Simulation summary

Calculations on a free-standing 2.94 nm thick (100) film of Co in Fm-3m (17 atomic layers) with RPBE on rescaled PBEsol geometries (remark: not checked against measurements) yield a formation energy per atom relative to the parent bulk crystal at 0 K of 0.101 eV per atom and an energy relative to bulk, normalised to the nominal surface area (T = 0 K) of 2.19 J m-2.

With RPBE on rescaled r²SCAN geometries, we obtain for a free-standing (111) nanofilm (thickness 0.64 nm) of tantalum(III) nitride (TaN) in Fm3̄m, #225 (5 atomic layers, symmetric Ta termination) (remark: not checked against measurements) a formation energy per atom relative to the bulk compound at 0 K (chemical potential of excess atoms taken from tantalum metal) of 0.464 eV per atom and an excess energy normalised by nominal surface area (T = 0 K, extra atoms referred to tantalum metal) of 2.18 J m-2.

With DFT (r2SCAN), we obtain for a freestanding NW (wire axis ∥ [110], D = 1.49 nm) of gold dialuminide (AuAl₂) in Fm3̄m, #225 (modeled as a periodic Al₂₇Au₁₄ cell of 41 atoms) (remark: not checked against measurements; partly reconstructed from the ideal cut) a formation energy per atom relative to the bulk compound at 0 K (chemical potential of excess atoms taken from gold metal) of 0.398 eV per atom and an excess energy normalised by nominal surface area (T = 0 K, extra atoms referred to gold metal) of 1.32 J m-2.

Calculations on a freestanding NW (wire axis ∥ [0001], D = 0.61 nm) of vanadium disilicide (VSi₂) in P6₂22, #180 (modeled as a periodic V₅Si₁₀ cell of 15 atoms) with DFT (r2SCAN) (remark: not checked against measurements; partly reconstructed from the ideal cut; magnetic here, unlike the bulk, perhaps spuriously) yield a formation energy per atom relative to the parent bulk crystal at 0 K of 0.981 eV per atom and an energy relative to bulk, normalised to the nominal surface area (T = 0 K) of 1.93 J m-2.

With RPBE on rescaled r²SCAN geometries, we obtain for a free-standing (110) nanofilm (thickness 1.75 nm) of hafnium(III) nitride (HfN) in Fm3̄m, #225 (11-atomic-layer-thick film) (remark: not checked against measurements) a formation energy per atom relative to the parent bulk crystal at 0 K of 0.198 eV per atom and an energy relative to bulk, normalised to the nominal surface area (T = 0 K) of 2.37 J m-2.

With PBEsol on rescaled r²SCAN geometries, we obtain for a free-standing (111) nanofilm (thickness 1.93 nm) of tantalum(IV) carbide (TaC) in Fm3̄m, #225 (15 atomic layers, symmetric Ta termination) (remark: not checked against measurements) a formation energy per atom relative to the bulk compound at 0 K (chemical potential of excess atoms taken from tantalum metal) of 0.150 eV per atom and an excess energy normalised by nominal surface area (T = 0 K, extra atoms referred to tantalum metal) of 2.10 J m-2.